compound & symmetry & case & functional & calculated E$_{gap}$ [eV] \\
\hline
Sr$_2$Ni$_2$Pd$_4$Sn & C2 & - & DFT-HSE06 & 0.00 \\
CaVO3 & - & (100) film, about 8 Å thick, with S for the outermost O & DFT-HSE06 & 0.00 \\
RuRhNi$_2$ & I-4m2 & (100)-oriented surface, slab thickness = 3.6 Å & HSE12s & 0.00 \\
Nb$_{10}$PtAu & P-1 & - & r²SCAN+SOC & 0.00 \\
Hf$_2$Zn$_2$Ga & Cmmm & - & mTASK & 0.00 \\
Sc$_2$TiB$_6$ & P6/mmm & (10-10)-oriented surface, slab thickness = 9.3 Å & r²SCAN+D3(BJ)-ATM & 0.00 \\
CsRb2Au3SbAs & R3m & - & DD-RSH-CAM & 1.97 \\
InSnSb & R3m & (11-20)-oriented surface, slab thickness = 6.3 Å & DFT-HSE06 & 0.00 \\
Ba$_5$Bi$_2$O$_2$ & C2/m & - & WC & 0.87 \\
Ta$_4$Rh & - & (110) slab, ≈10-Å-thick layer, film plane {310} in the underlying cubic frame, outermost Ta exchanged for V & DFT-HSE06 & 0.00 \\
SrCoZnP & P4/nmm & (101)-oriented surface, slab thickness = 10.6 Å & DFT-PBEsol & 0.00 \\
NaLi2AsO4 & Pmn21 & (010) surface, 10.4 Å film & HISS & 6.86 \\